With r²SCAN+U, we obtain for BiCrHfO6 (P42nm) an electron effective mass in the ab plane of 0.94 mₑ and an electron effective mass me* along the c direction of 1.5 mₑ.
With r²SCAN+rVV10, we obtain for C13H18N2OS (Cc, no. 9) a me* at 9° from the ab-plane normal of 7.3 mₑ, an electron effective mass along b of 25 mₑ and a me* at 9° from a of 38 mₑ.
Calculations on Na3MnRh3O8 (R-3m, no. 166) with r²SCAN+U yield an electron effective mass in the ab plane of 2.5 mₑ and an electron effective mass me* along the c direction of 2.8 mₑ.
Calculations on Zn3SnF8 (Cm) with r²SCAN yield a me* at 14° from the (100) plane normal of 0.62 mₑ, an electron effective mass along b of 0.84 mₑ and an electron effective mass at 14° from the c axis of 4.6 mₑ.
With r²SCAN, we obtain for MnInAlS4 (Imma, no. 74) an electron effective mass me* along the c direction of 0.27 mₑ, a me* along a of 0.33 mₑ and an electron effective mass along b of 0.47 mₑ.
With r²SCAN+rVV10, we obtain for RbAg2BiCl6 (R3, no. 146) an electron effective mass in the ab plane of 0.96 mₑ and an electron effective mass me* along the c direction of 7.8 mₑ.
Calculations on digallium pentatelluride (Ga2Te5) (Cc, no. 9) with r²SCAN+rVV10 yield a me* along a of 0.16 mₑ, an electron effective mass along b of 1.1 mₑ and an electron effective mass me* along the c direction of 1.3 mₑ.
With r²SCAN+U+rVV10, we obtain for Rb2MnI4 (P21/m) an electron effective mass along b of 17 mₑ and a me* at 3° from a of 17 mₑ.
Calculations on CsKO (R3m, no. 160) with r²SCAN+rVV10 yield an electron effective mass in the ab plane of 0.37 mₑ and an electron effective mass me* along the c direction of 0.44 mₑ.
With r²SCAN+rVV10, we obtain for C8H16N2O2 (P2_1/c, no. 14) an electron effective mass at 8° from the c axis of 5.2 mₑ, a me* at 8° from the (100) plane normal of 8.1 mₑ and an electron effective mass along b of 11 mₑ.
Calculations on Rb2LiVS4 (Fddd, no. 70) with r²SCAN+rVV10 yield a me* along a of 1.1 mₑ, an electron effective mass me* along the c direction of 2.2 mₑ and an electron effective mass along b of 3.3 mₑ.
With r²SCAN, we obtain for Ba2CaF6 (Immm, no. 71) a me* along a of 0.52 mₑ, an electron effective mass me* along the c direction of 0.54 mₑ and an electron effective mass along b of 0.58 mₑ.
With r²SCAN, we obtain for Ba3Lu2O5F2 (I4/mmm) an electron effective mass in the ab plane of 0.52 mₑ and an electron effective mass me* along the c direction of 0.64 mₑ.
With r²SCAN+rVV10, we obtain for Li2(NH3)8Te2 (P-1, no. 2) an electron effective mass along a direction 8° from [10−1] of 0.61 mₑ, an electron effective mass me* (21° off the b-axis) of 3.3 mₑ and an electron effective mass along a direction 13° from [1−11] of 7.7 mₑ.
With r²SCAN+rVV10, we obtain for C18H14F4I2N2S2 (P-1, no. 2) an effective mass of electrons in the [01−1] direction of 3.9 mₑ, an electron effective mass along a direction 21° from [1−1−1] of 21 mₑ and an electron effective mass along a direction 18° from [110] of 47 mₑ.
Calculations on MnTi2O5 (C2/c, no. 15) with r²SCAN+U yield an electron effective mass at 17° from the c axis of 1.2 mₑ, a me* at 17° from the (100) plane normal of 3.0 mₑ and an electron effective mass along b of 3.5 mₑ.
With r²SCAN+rVV10, we obtain for CsRb3K2As2 (P3m1) an electron effective mass in the ab plane of 0.19 mₑ and an electron effective mass me* along the c direction of 0.16 mₑ.
Calculations on C12H16Cl3Cu3N4 (P-1, no. 2) with r²SCAN+rVV10 yield an electron effective mass along a direction 6° from [1−10] of 5.7 mₑ, an electron effective mass along a direction 22° from [110] of 8.1 mₑ and a me* at 9° from the ab-plane normal of 29 mₑ.
Calculations on Cd4SeS3 (Pmn2_1, no. 31) with r²SCAN+rVV10 yield an electron effective mass me* along the c direction of 0.14 mₑ, a me* along a of 0.15 mₑ and an electron effective mass along b of 0.15 mₑ.
With r²SCAN, we obtain for PrSc(BO3)2 (R-3) an electron effective mass in the ab plane of 1.7 mₑ and an electron effective mass me* along the c direction of 1.4 mₑ.
Calculations on double perovskite Sr2InTaO6 with r²SCAN yield a me* at 15° from the ab-plane normal of 0.72 mₑ, an electron effective mass along b of 0.76 mₑ and a me* at 15° from a of 0.93 mₑ.
With r²SCAN, we obtain for KCu3Te2 (C2/m) an electron effective mass along b of 0.15 mₑ, an effective mass of electrons along the ab-plane normal of 0.19 mₑ and a me* along a of 0.26 mₑ.
Calculations on Na2Co(PO4)F (Pbcn) with r²SCAN+U yield a me* along a of 34 mₑ.
Calculations on BaScTe2F (P4/mmm) with r²SCAN+rVV10 yield an electron effective mass in the ab plane of 0.21 mₑ and an electron effective mass me* along the c direction of 2.7 mₑ.